We ran r2SCAN with HSE06's opening on amorphous SiO2/largely crystalline HfO2 with an oxide layer of 75% Y and 25% B (remark: a learned potential made the glass) and found that its calculated band gap of the slab is 5.013 eV.
When Sb(0001) on ZnWO4(010) (wolframite structure) is calculated with r2SCAN+rVV10 (remark: this method failed a lab check: a work of adhesion's change between two substrates), the ideal work of separation is 0.36 J/m² and the work of adhesion (capped at twice the metal surface energy) is 0.36 J/m².
When TaNi3 on GaN(10-10) is calculated with r²SCAN, the interface energy is 1.67 J/m².
We ran a dielectric-dependent hybrid with spin–orbit coupling on the KTa0.25Nb0.75O3–AgTaO3 heterointerface grown on KTa0.25Nb0.75O3(001) (remark: this method failed a lab check: barrier for electrons) and found that its ΔEc (AgTaO3 relative to KTa0.25Nb0.75O3) is 0.756 eV.
We ran r2SCAN+rVV10 on Ti2AlN (0001)/Ba2MgWO6 (111) (remark: this method failed a lab check: work of separation) and found that its ideal work of separation is 1.54 J/m².
We ran r²SCAN on the Sn/diamond (110) interface and found that its interface energy is 3.80 J/m².
We ran r2SCAN+rVV10 with HSE06 band edges on Pm-3m HfIr3(110) on I-4 ZnIn2Se4(100) (remark: this method failed a lab check: a barrier's change between two metals on one substrate) and found that its electron injection barrier is 0.13 eV and its hole injection barrier is 1.68 eV.
When monolayer MoSe2 on Nb2CS2 is calculated with r2SCAN+rVV10, the unrelaxed work of separation W_sep is 0.375 J/m², the interlayer distance is 3.148 angstrom, the WF of the contact is 5.790 eV and the shift of the vacuum level caused by the 2D overlayer is -0.306 eV.
We ran r2SCAN+rVV10 with HSE06 band edges on the CdZnTe2 (112) [zincblende (110)]/ZrSiO4 (110) heterojunction and found that its ΔEv (CdZnTe2 relative to ZrSiO4) is 3.87 eV and its ΔEc (CdZnTe2 relative to ZrSiO4) is -1.09 eV.
We ran r2SCAN+rVV10 on YI3 (0001)/LaVO4 (001) and found that its ideal work of separation is 0.24 J/m², its shortest nearest-neighbour distance across the interface is 3.15 angstrom and its interface dipole Δ is -0.25 eV.
When P-6m2 WN(0001) on P21/c La2SiO5(100) is calculated with r2SCAN+rVV10, the shortest nearest-neighbour distance across the interface is 1.93 angstrom and the interface dipole Δ is 3.38 eV.
When interfacial As_Si in the abrupt model of SiO2 on Si(110) (1.59×10¹⁴ cm⁻²) is calculated with r²SCAN (remark: a nearly equal site gives another shift; includes band bending; an idealized interface; this method failed its lab check), the dopant-induced potential step at the SiO2/Si interface (positive when SiO2 bands rise relative to Si) is -0.51 eV.